{"compound": "BCN", "space_group": "P3m1", "method": "r2SCAN", "density [g/cm³]": 3.49, "energy above competing phases [meV/atom]": 216, "cohesive energy [eV/atom]": 6.90, "experiment": "BCN (hexagonal): density = 2.257 g/cm³ (powder, X-ray density, sample 1 of 3, X-ray diffraction)"}
{"compound": "La2PoI2", "space_group": "P-3m1", "method": "PBE", "density [g/cm³]": 5.63, "cohesive energy [eV/atom]": 4.06, "states at Fermi level [per eV per atom]": 0.65}